We ran r²SCAN+rVV10 on RbLuHfO<sub>4</sub> in P2/m and found that its ε(0) is 12.8.
We ran r²SCAN+rVV10 on copper(I) tetracyanoborate (CuBC<sub>4</sub>N<sub>4</sub>) in P-43m and found that its ε(0) is 3.3.